Simulation summary

formula; symmetry; system; theory; result
MgCd₄Se₅; I4̄m2; -; MACE-MPA-0 (machine-learned potential); "polycrystalline shear modulus in the Voigt-Reuss-Hill approximation 13.56 GPa; VRH Young's modulus 36.55 GPa; elastic stiffness constant C11 62.88 GPa; elastic stiffness constant C12 22.28 GPa; elastic stiffness constant C13 35.05 GPa; elastic stiffness constant C33 49.49 GPa"
Zr₃Ti₄PdSi₈; Pm; -; MACE-MPA-0 (machine-learned potential); "polycrystalline shear modulus in the Voigt-Reuss-Hill approximation 69.38 GPa; VRH Young's modulus 177.5 GPa"
Be₂PI; R3m; 2D sheet, 2L; PBE+D3(BJ); cleaving energy 0.47 J m⁻²
Sc₃InGa₂Al₂O₁₂; R3; -; MACE-MPA-0+D3(BJ) (machine-learned potential); ΘD (elastic) 634.9 K
2H-GaCuO2; P63/mmc; (10-10) surface, 13.1 Å film; r²SCAN+D3(BJ)-ATM; specific surface energy 1.06 J m⁻²
As₄S₃Se₃; -; neutral point defect V_Se (site 3 of 3) in a sheet, supercell size: 30 atoms; PBE; "out-of-plane distance between the outermost atoms 5.757 angstrom; mean radial displacement of the defect's first coordination shell (positive outward) -0.099 angstrom; largest displacement magnitude among host-lattice atoms 0.563 angstrom"
WCu₅(101̄0) surface; P6₃22; film thickness 11.6 Å; PBE; vacuum work function 4.17 eV
Ti₃IrSi₄; Pmc2₁; neutral point defect V_Si (site 1 of 4), supercell size: 32 atoms, reference: pure elements; SevenNet-l3i5 (machine-learned potential); formation energy E_f 1.46 eV